{"formula": "amorphous HfO2 with 6.7×10¹⁴ OH/cm²", "case": "reaction O-H* + Y(MeCp)3 → O-Y(MeCp)2* + MeCpH (Y(MeCp)3 = tris(methylcyclopentadienyl)yttrium) at a full inhibitor layer of (dimethylamino)trimethylsilane (bound by SiMe3(NMe2) + H* → SiC3H9* + C2H7N; 2.5 per nm²), 10 Pa gas pressure, 1.19 nm² cell", "xc": "transition-state theory on ωB97M-V//r²SCAN+rVV10", "remark": "not checked against measurements; a surface atom is drawn up, over an unknown barrier; an unconfirmed saddle; one patch of a glass that a learned potential made; with estimated vibrations", "log10 of the net rate per site in s⁻¹, ignoring competing reactions (150 °C)": -21.8, "log10 of the net rate per site in s⁻¹, ignoring competing reactions (250 °C)": -18.3, "log10 of the net rate per site in s⁻¹, ignoring competing reactions (350 °C)": -15.8}